r²SCAN+rVV10 gives Rb<sub>2</sub>MnCr<sub>2</sub>Se<sub>6</sub> (space group C2/m) a formation enthalpy of -1.02 eV/atom.
r²SCAN+U predicts that ZnCoSi<sub>2</sub>O<sub>6</sub> (space group C2/c) has a formation enthalpy of -2.47 eV/atom.
DFT-r2SCAN gives LiPtTeO6 (space group P-31c) a formation enthalpy of -1.01 eV/atom.
r²SCAN+U predicts that Na<sub>2</sub>CeYO<sub>4</sub> (space group P2/m) has a formation enthalpy of -3.03 eV/atom.